Computed values

amorphous In-Ga-Zn oxide (In:Ga:Zn = 2:1:1), O atom (bonded to 3 Ga; 2.57 Å from the defect) at an O vacancy (charge +2; the missing O was bonded to 1 In, 2 Ga and 1 Zn; nearest metals Ga at 2.1 Å, Ga at 2.3 Å, In at 2.7 Å, Ga at 3.0 Å and Zn at 3.0 Å) / r2SCAN meta-GGA (remark: such values missed their lab check; a learned potential made the glass; includes a lasting rearrangement of the glass) / ¹⁷O NMR quadrupolar coupling parameter C_Q 5.62 MHz / asymmetry parameter η of the electric field gradient tensor 0.38
amorphous indium gallium oxide with an atomic In:Ga ratio of 1:5, O atom (bonded to 3 Ga at 1.87 to 1.90 Å), quenched, defect-free, sample ID 5 / LAK on r2SCAN geometries (remark: such values missed their lab check; a learned potential made the glass) / ¹⁷O NMR quadrupolar coupling parameter C_Q 5.24 MHz
amorphous In-Ga-Zn oxide (In:Ga:Zn = 3:1:1), O atom (bonded to 1 In and 2 Ga; 2.67 Å from the defect) at an O vacancy holding one H (charge +1; as H on metal; the missing O was bonded to 3 In and 1 Zn; nearest metals In at 2.1 Å, In at 2.2 Å, Zn at 2.2 Å, In at 2.4 Å and Ga at 2.9 Å) / HSE06 on r2SCAN geometries (remark: such values missed their lab check; a learned potential made the glass) / ¹⁷O NMR quadrupolar coupling parameter C_Q 5.04 MHz
amorphous gallium zinc oxide with an atomic Ga:Zn ratio of 1:1, O atom (bonded to 2 Ga and 1 Zn; 3.16 Å from the defect) at an O vacancy (charge +2; the missing O was bonded to 2 Ga and 1 Zn; nearest metals Ga at 2.0 Å, Ga at 2.1 Å, Zn at 2.1 Å, Ga at 2.2 Å and Ga at 3.2 Å) / r2SCAN meta-GGA (remark: such values missed their lab check; a learned potential made the glass; includes a lasting rearrangement of the glass) / ¹⁷O NMR quadrupolar coupling parameter C_Q 5.15 MHz / asymmetry parameter η of the electric field gradient tensor 0.79